Calculated properties

When VTa2NbC4 [R-3m] is calculated with PBEsol, the elastic stiffness c33 is 571.2 GPa, the elastic stiffness c44 is 258.5 GPa, the Poisson's ratio from the Hill-averaged bulk and shear moduli is 0.223, the longitudinal sound speed in the polycrystalline material is 7.538 km/s, the aggregate shear-wave velocity VS is 4.502 km/s and the Debye temperature (elastic) is 678.6 K. We ran SCAN on Pt4PdCu7 [P-3m1] and found that its density of states N(E) averaged over approximately EF ± 0.4 eV is 0.381 states/eV per atom. When the neutral Y vacancy (V_Y) (site 1 of 2) in Y2ScInN4 [C2/m] (32-atom simulation cell, with respect to the elemental phases) is calculated with r²SCAN+D3(BJ), the defect formation energy is 9.99 eV. We ran r²SCAN+SOC on the (100) surface of In2Al3P2As3 [C2] (4.5 Å film) and found that its IP is 4.91 eV. We ran r2SCAN on the neutral Co vacancy (V_Co) in CoZnSb [F-43m] (supercell size: 24 atoms) and found that its density of states N(E) averaged over approximately EF ± 0.4 eV is 0.670 states/eV per atom. We ran r2SCAN on BaSr5In2Ga2Sn4 [C2] and found that its formation energy from the elements is -0.70 eV/atom. We ran r2SCAN on Cu incorporated on the Ni sublattice (Cu_Ni) (site 2 of 2) in TiNi6Zn [P4/mmm] (1 of 24 replaced) and found that its ΔE_sub is 0.23 eV. We ran PET-OMAD-S (machine-learned potential) on CsPdCl3(010) [Ibam] (t_film = 13.6 Å) and found that its surface energy σ is 0.14 J/m^2. When ScHfTi2Sb2(100) [I4mm] (t_film = 9.9 Å) is calculated with r²SCAN+SOC, the work function φ is 3.79 eV. We ran r2SCAN on Cu incorporated on the Mg sublattice (Cu_Mg) (site 1 of 2) in ordered Mg0.4Cd0.6S [R3m] (1 of 8 replaced) and found that its ΔE_sub is 3.57 eV. When Ge incorporated on the Ga sublattice (Ge_Ga) in Co7Ga [Fm-3m] (1 of 4 replaced) is calculated with r2SCAN, the density of states N(E) averaged over approximately EF ± 0.4 eV is 0.769 states/eV per atom, the spin polarisation near the Fermi level is -61.82 % and the largest local spin magnetic moment μ_spin is 1.904 μB. We ran r2SCAN on a (100) film of HgZnSe2 (about 11 Å thick ({10-10} on the underlying hexagonal axes), with Te for the outermost Se) and found that its IP is 5.03 eV. We ran r2SCAN on a (111) film of Cs2ThI6 (about 14 Å thick (on the ordered crystal's own axes)) and found that its calculated energy gap is 3.57 eV. We ran r²SCAN+D3(BJ)-ATM+SOC on a neutral Sn vacancy in Ca3Sn [P63/m] (24-atom cell, Ca-rich) (remark: doubtful: it includes the strain energy of another functional's geometry) and found that its defect formation energy is 1.44 eV. We ran r2SCAN on MgCdTeS [Cm] and found that its formation energy from the elements is -0.97 eV/atom. We ran r2SCAN on Cd incorporated on the Ag sublattice (Cd_Ag) (10-fold site) in SrAuAg2 [R3m] (1 of 16 replaced) and found that its cell parameter a is 4.706 Å, its c lattice constant is 15.50 Å, its average distance from the impurity site to the 10 nearest atoms is 3.095 Å and its relative change in volume per atom is 0.707 %. When ordered Ga0.5Al0.5As(100) [Imm2] (t_film = 7.4 Å) is calculated with r2SCAN, the work function φ is 5.56 eV. When a neutral Pt-on-Hf antisite defect (Pt_Hf) in Hf3PtAl3Ge2 [P31m] (27-atom simulation cell, with respect to the elemental phases) is calculated with r2SCAN, the defect formation energy is 0.80 eV. When ZrTi3C2S2(11-20) [P3m1] (t_film = 6.5 Å) is calculated with LDA, the work function φ is 3.95 eV. We ran r2SCAN on Tl incorporated on the In sublattice (Tl_In) (site 2 of 2) in Y2ScIn3Se6 [C2/m] (1 of 12 replaced) and found that its ΔE_sub is -0.41 eV. When Zr substituting for Ti in TiV5W2 [I4/mmm] (1 in 4) is calculated with HSE06 (remark: doubtful: it includes the strain energy of another functional's geometry), the ΔE_sub is 0.94 eV. When MgSn2(100) [C2/m] (t_film = 9.5 Å) is calculated with MS0, the density of states N(E) averaged over approximately EF ± 0.2 eV is 0.461 states/eV per atom. When a (10-10)-oriented slab of Pd6InBi2 (~13 Å thick, indexed on the ordered crystal's axes, outermost Pd replaced by Zn) is calculated with HSE06, the work function φ is 4.10 eV. We ran TASK on ScCr2Te4(001) [C2/m] (t_film = 12.2 Å) and found that its work function φ is 5.12 eV.